First-principles data

formula; space group; method; calculated least direct gap [eV]
Ir2Si3Te3; R-3; r2SCAN+D4; 1.38